Calculated properties

| Formula | Symmetry | Case | Theory | Remark | Result |
|---|---|---|---|---|---|
| amorphous In-Zn oxide (In:Zn = 5:1) | - | In atom (bonded to 5 O; to 6 O without the defect; 2.10 Å from the defect) at an O vacancy (charge 0; the missing O was bonded to 3 In; nearest metals In at 1.6 Å, In at 1.9 Å, In at 2.1 Å, In at 3.6 Å and In at 3.6 Å) | r²SCAN | not checked against measurements; a learned potential made the glass; with the core hole its sign may differ | initial-state chemical shift of the In 1s binding energy from its mean in the defect-free film 0.20 eV; initial-state contribution to the In 1s binding energy shift, referenced to the same atom with no defect present 0.57 eV |
| TSA adsorbed on bare Ti(0001) | - | coverage 0.84 per nm², reacted: split into Si3NH3 (on Ti) and 6 × H (on Ti), 6 Si-H bonds opened | r²SCAN+rVV10 | may include a change of the slab's magnetic state; the slab's magnetism is unchecked; the slab's magnetism is probably much exaggerated; some Bader basins are ill defined | net atomic (Bader) charge on the original adsorbate atoms -6.47 e |
| reaction Ir(MeCp)(cod)* → Ir(cyclo[C(CH2)CHCHCHCH])(cod)* + H* on Ir(111) precovered with 5.6 NH per nm² | - | 1.61 nm² cell, cod: 1,5-cyclooctadiene | harmonic transition-state theory on rev-vdW-DF2 | this method missed its lab check on clean surfaces' barriers; the layer has a lower arrangement that the search missed; the barrier may be too high, as the path starts above the reactants' lowest state; the search may have missed a lower arrangement of the layer; any barrier to entering the layer is left out; may be too fast, as any rise to the separated fragments isn't counted | common logarithm of the reaction probability per surface collision from the gas phase at 300 °C, layer blocking not included -6.3 |
| baddeleyite-type HfO₂ | - | oxygen monovacancy next to a niobium atom occupying a hafnium lattice site, charge +2, spin 1/2, on the O site with 3 Hf at a mean 2.08 Å, about C1 symmetry, nucleus: Nb with 6 O at 1.92 to 2.24 Å, part of the defect and with the most spin | HSE06 | - | atomic spin population (Voronoi partitioning) 0.555 electrons; integrated s spin density inside the atomic PAW sphere 0.011 electrons; Np↑ − Np↓ in the atom's PAW sphere 0.011 electrons; d contribution to the site's PAW-sphere spin magnetisation 0.460 electrons |
| amorphous phase of ZrSiO₄ | - | reaction Zr-O + NH3 → Zr-NH2 + H-O of one molecule with one Zr-O bond, bond with the minimum transition-state energy among those sampled | r²SCAN+rVV10 | barely checked against measurements; a learned potential made the glass; probably about 0.2 eV too low, to judge by coupled cluster on molecules; the search is unsure in glasses with a metal; the attacked bond doesn't fully break | reaction barrier measured from the molecule's most stable state beside the bond 0.84 eV |
| amorphous In-Ga mixed oxide with a molar In-to-Ga ratio of 1:1 | - | Ga atom (bonded to 4 O at 1.77 to 1.90 Å), pristine structure from quench run 5 | LAK on r²SCAN geometries | such values missed their lab check; a learned potential made the glass | quadrupole interaction constant C_Q of the ⁷¹Ga nucleus 25.4 MHz |
| NH-terminated TiN(111) (1 ML of NH on the sites of the next N layer) | - | F atom (in F5W; bonded to W) of the adsorbed product of the step N-H* + WF6 → N-WF5* + HF, adsorption density 1.08 nm⁻² | r²SCAN ΔSCF on r²SCAN+rVV10 geometries | not checked against measurements; an idealized termination; the product may have lower forms | F 1s BE shift, initial-state part (adsorbate-free surface WF added, reference: F bonded to W in gas-phase WF₆) -5.01 eV |
| α-quartz SiO₂ | - | germanium atom occupying a silicon lattice site next to an aluminum atom occupying a silicon lattice site, M_tot = 2 μ_B at q = +1, M_tot = 1 μ_B at q = 0, metastable state at q = +1 | HSE06 | the pair isn't bound at some charges; such values missed their lab check | effective phonon energy ħΩ in charge state +1, along the +1/0 configuration coordinate 28 meV; ΔE_rel at q = 0, initial geometry q = +1 1.00 eV; S (q = 0, from the q = +1 geometry) 21; effective phonon energy ħΩ in charge state 0, along the +1/0 configuration coordinate 36 meV; FWHM at 0 K of the luminescence from electron capture by a centre of charge +1 0.57 eV |
| 4H-SiC | P63mc | vacancy of Si next to interstitial F, on the quasi-cubic site of Si, net spin 1 μB at charge -2 and 0 μB at charge -3 | HISS | such values missed their lab check | emission linewidth at 0 K for hole capture by the -3 charge state 0.41 eV |
| mono-F-terminated Ge(111), one F per top-layer Ge | - | etch step (*Ge)2GeF2 + Cl2(g) → (*Ge)GeClF2 + *GeCl (Cl2 breaking the Ge-Ge back bond; once the site has reacted with 1 F2), 1.25 nm² supercell | RPBE//r²SCAN+rVV10 | not checked against measurements; an adsorbed atom starts beneath the surface; other bonds change too | ΔE from the separated reactants to the product -0.79 eV |
| gaseous Sb(NHMe)3 | - | name: tris(methylamido)antimony | G0W0@ωB97X-D3(BJ)//ωB97X-D3(BJ) | not checked against measurements | IE of occupied level 8, numbered from the top with degenerate levels merged 13.7 eV; IE of occupied level 9, numbered from the top with degenerate levels merged 14.1 eV; IE of occupied level 10, numbered from the top with degenerate levels merged 14.5 eV; IE of occupied level 11, numbered from the top with degenerate levels merged 14.8 eV; IE of occupied level 12, numbered from the top with degenerate levels merged 15.5 eV; IE of occupied level 13, numbered from the top with degenerate levels merged 16.2 eV |
| organosilicate glass (SiCOH) with one methyl group to three Si (modelled as Si30C10O55H30) | - | reaction Si-CH3 + CH3OH → Si-OCH3 + CH4 of one molecule with one Si-CH3 bond, mean over 3 typical bonds | r²SCAN on r²SCAN+rVV10 geometries | barely checked against measurements; the glass is a bond-switching model; probably about 0.2 eV too low, to judge by coupled cluster on molecules | barrier height ΔE‡ relative to the infinitely separated molecule and glass 1.87 eV; reaction barrier measured from the molecule's most stable state beside the bond 1.94 eV |
| hexagonal GaN | - | manganese atom occupying a gallium lattice site next to an indium atom occupying a gallium lattice site, charge +2, spin 1, about C1 symmetry, nucleus: Ga with 4 N at 1.92 to 2.04 Å, 3.19 Å from the atom with the most spin | PBEsol on HSE06 geometries | - | ⁶⁹Ga nuclear quadrupole coupling eQV_zz/h 27.6 MHz; atomic spin population (Voronoi partitioning) 0.010 electrons |
| NaCl | Fm3̄m, no. 225 | under (111)[112̄] shear, all other stress components relaxed | r²SCAN | - | minimum eigenvalue of the acoustic tensor at 21% shear strain 6.1 GPa; minimum eigenvalue of the acoustic tensor at 24.5% shear strain 4.0 GPa |
| aqueous-phase reaction between Si(CH₃)₂(CH₂Cl)(OSiH₃) and H₂O forming Si(OH)(CH₃)₂(CH₂Cl) and SiH₃(OH) | - | 1 molar in pure water, molecules treated as undissociated, explicit solvent omitted | ωB97M-V/SMD//B3LYP-D4 | checked against only a few measurements | change in Gibbs energy on reaction at 25 °C 7.6 kJ/mol; electronic energy change of the reaction 23.7 kJ/mol |
| a-InGaZnO (In:Ga:Zn = 2:1:3) | - | In atom (bonded to 5 O and 1 H; to 6 O without the defect; 1.98 Å from the defect) at an O vacancy holding one H (charge +1; as H on metal; the missing O was bonded to 3 In and 1 Zn; nearest metals In at 2.0 Å, In at 2.1 Å, Zn at 2.5 Å, In at 2.6 Å and Zn at 3.2 Å) | LAK on r²SCAN geometries | such values missed their lab check, which had only other elements; a learned potential made the glass | ¹¹⁵In NMR quadrupolar coupling parameter C_Q 97 MHz |
| hexagonal La2O3 | P-3m1 | Si on La's site next to Sr on La's site, charge +1, spin 1/2, about C1 symmetry, nucleus: La with 7 O at 2.33 to 2.69 Å, 2.61 Å from the atom with the most spin | PBEsol on HSE06 geometries | a lower, rearranged state exists | atomic spin population (Voronoi partitioning) 0.013 electrons |
| orthorhombic MoO₃ | - | copper at an interstitial site | r²SCAN+rVV10 with HSE06 band edges | a lower state may be missing | ZPL position for hole capture by a center of charge +1 1.85 eV; relaxation energy for hole capture in charge state +1 0.84 eV; average phonon energy for hole capture in charge state +1 60 meV; classical barrier ΔEb for non-radiative hole capture in the +1 charge state 0.30 eV; emission linewidth at 300 K for hole capture by the +1 charge state 0.58 eV |
| GaP (F-43m) with Se on 6.25% of the P sites (1.5×10²¹ cm⁻³) | - | periodic array of neutral dopants, at the undoped r2SCAN lattice, no spin-orbit coupling | r²SCAN | the same calculation in HSE06 missed its lab check | calculated Eg(charged) − Eg(neutral) for the undoped host with as many extra electrons in jellium -0.019 eV |
| bare rutile TiO2(110) | - | band of the skeletal bend at Ti bonded to six O (mixed with the symmetric Hf-O stretch of O bonded to Hf and two Ti; one mode per cell) at the reacting site after the step HfCl4 → HfCl3* + Cl*, 1.1 nm² cell | rev-vdW-DF2 | such values missed their lab check in r2SCAN+rVV10; the product may have lower forms | harmonic frequency 690 cm⁻¹ |
| a-InGaZnO (In:Ga:Zn = 5:1:3) | - | O atom (bonded to 2 In and 2 Zn; 3.07 Å from the defect) at an O vacancy holding one H (charge +1; as H on metal; the missing O was bonded to 3 In and 1 Zn; nearest metals Zn at 1.9 Å, In at 2.1 Å, In at 2.2 Å, In at 2.8 Å and Zn at 3.0 Å) | r²SCAN | such values missed their lab check; a learned potential made the glass | ¹⁷O quadrupolar coupling constant C_Q 1.99 MHz; η (EFG) 0.81 |
| ZB GaAs | - | titanium at an interstitial site, charge +1, spin 3/2, about Td symmetry, nucleus: Ga with 4 As at 2.45 to 2.46 Å, 4.71 Å from the atom with the most spin, mean of 12 alike | DD-PBE0 on HSE06 geometries | - | atomic spin population (Voronoi partitioning) 0.008 electrons |
| the gas-phase abstraction Ta((CH3)3CN)(N(CH3)2)3 + CH3 → Ta(CH3C(CH2)(CH3)N)(N(CH3)2)3 + CH4 | - | - | PBE0-D3(BJ)//ωB97X-D3(BJ) | the same calculation in ωB97M-V missed its lab check on transition metals' reaction enthalpies | enthalpy of reaction at 298 K -11.8 kJ/mol |
| VN | P6̄m2, no. 187 | tantalum at an interstitial site | PBEsol on r²SCAN geometries | not checked against measurements; it pushes an atom of V off its site | E_sol(Ta) vs. bulk Ta 9.83 eV |